First-principles data

SnGe7 (R3), neutral Ge vacancy (site 2 of 3), 32-atom cell, Ge-rich
functional: GGA-PBEsol
formation energy: 0.90 eV

Al3InP3As (C2), neutral vacant indium site, 48-atom cell, chemical potentials of the pure elements
functional: LDA
remark: doubtful: it includes the strain energy of another functional's geometry
formation energy: 3.41 eV

CuNi4Zr (F-43m), neutral copper-on-zirconium antisite defect, 24-atom cell, chemical potentials of the pure elements
functional: r²SCAN
formation energy: 3.98 eV

Cd3Zn3S5Se (P1), neutral Zn-on-Cd antisite (next to 4 S), 24-atom cell, from the pure elements
functional: MACE-MPA-0 (machine-learned potential)
formation energy: -0.34 eV

AgInS2 (R3m), neutral In vacancy, 28-atom cell, from the pure elements
functional: TM
remark: doubtful: it includes the strain energy of another functional's geometry
formation energy: 3.92 eV

Ta11Nb (C2/m), neutral Ta vacancy (site 3 of 5), 36-atom cell, Ta-rich
functional: LDA
remark: doubtful: it includes the strain energy of another functional's geometry
formation energy: 3.96 eV

Sn2CuCo (P-6m2), neutral vacant tin site (next to 6 Co), 32-atom cell, chemical potentials of the pure elements
functional: r²SCAN
formation energy: 3.19 eV

InCa3Na3P4 (P63mc), neutral calcium-on-sodium antisite defect, 44-atom cell, chemical potentials of the pure elements
functional: optB88-vdW
remark: doubtful: it includes the strain energy of another functional's geometry
formation energy: -0.40 eV

Ga9NAs8 (P31m), neutral vacant gallium site (site 3 of 4), 36-atom cell, chemical potentials of the pure elements
functional: HSE06
remark: doubtful: it includes the strain energy of another functional's geometry
formation energy: 3.99 eV

Zr3HfN2 (Cmmm), neutral vacant nitrogen site (site 1 of 3), 24-atom cell, chemical potentials of the pure elements
functional: GGA-PBEsol
formation energy: 4.53 eV

PtFe8Ti3 (P3m1), neutral titanium-on-iron antisite defect (site 2 of 4), 36-atom cell, chemical potentials of the pure elements
functional: PET-OMat-S (machine-learned potential)
formation energy: -0.31 eV

beryllium hydride (I-42d), neutral interstitial oxygen atom, 48-atom cell, chemical potentials of the pure elements
functional: PBEsol+D3(BJ)
remark: doubtful: it includes the strain energy of another functional's geometry
formation energy: -4.07 eV

Al5In3PAs7 (Pm), neutral vacant arsenic site (site 2 of 7), 32-atom cell, chemical potentials of the pure elements
functional: MACE-MPA-0 (machine-learned potential)
formation energy: 2.67 eV

Co2VMg (P4/mmm), neutral vacant vanadium site, 32-atom cell, chemical potentials of the pure elements
functional: r²SCAN
remark: doubtful
formation energy: 3.86 eV

PtBaP2 (P2/m), neutral vacant barium site, 32-atom cell, chemical potentials of the pure elements
functional: HSE06
remark: doubtful: it includes the strain energy of another functional's geometry
formation energy: 3.45 eV

Ga3B2As5 (Imm2), neutral As vacancy (next to 1 B), 50-atom cell, from the pure elements
functional: LDA
remark: doubtful: it includes the strain energy of another functional's geometry
formation energy: 2.82 eV

MgBaS2O8 (R-3), neutral vacant magnesium site, 48-atom cell, chemical potentials of the pure elements
functional: r2SCAN+D3(BJ)
formation energy: 11.53 eV

AgLuCs2Br6 (Fm-3m), neutral vacant cesium site, 30-atom cell, chemical potentials of the pure elements
functional: optB88-vdW
remark: doubtful: it includes the strain energy of another functional's geometry
formation energy: 5.68 eV

Sr7H12Br2 (P-6), neutral vacant hydrogen site (14-fold site), 63-atom cell, chemical potentials of the pure elements
functional: GGA-PBEsol
formation energy: 1.22 eV

Ba3Pt7Cu2 (R-3m), neutral Ba vacancy (20-fold site), 36-atom cell, from the pure elements
functional: r2SCAN+SOC
remark: doubtful: it includes the strain energy of another functional's geometry
formation energy: 3.80 eV

In5Al2P4Sb3 (Cm), neutral In vacancy (site 1 of 5), 42-atom cell, from the pure elements
functional: TM
remark: doubtful: it includes the strain energy of another functional's geometry
formation energy: 1.47 eV

Al3AgTi2 (P3m1), neutral aluminum-on-silver antisite defect, 24-atom cell, chemical potentials of the pure elements
functional: vdW-DF
remark: doubtful: it includes the strain energy of another functional's geometry
formation energy: 0.09 eV

Ba2VPO7 (Cm), neutral O interstitial, 33-atom cell, from the pure elements
functional: r2SCAN+rVV10
formation energy: 0.40 eV

In2CuPt9 (P4/mmm), neutral interstitial carbon atom, 24-atom cell, chemical potentials of the pure elements
functional: PET-OMAD-S (machine-learned potential)
formation energy: 1.27 eV